Computed values

[HSE06 on r2SCAN geometries] amorphous InGaZnO4 of low density (5.53 g/cm³), O atom (bonded to 2 In and 1 Ga; 2.75 Å from the defect) at interstitial H (charge +1; as a hydroxyl; nearest metals Zn at 2.4 Å, In at 2.6 Å, In at 2.7 Å, Ga at 2.9 Å and In at 3.4 Å) (remark: such values missed their lab check; a learned potential made the glass; includes a lasting rearrangement of the glass): C_Q(¹⁷O) = 4.85 MHz